Task: estimate the PBE0 result for InAlPAs (space group P3m1).
Answer: calculated minimum vertical band gap 2.375 eV

Task: estimate the DSH result for CdHe2HfF6 (space group Fm-3m).
Answer: calculated minimum vertical band gap 13.34 eV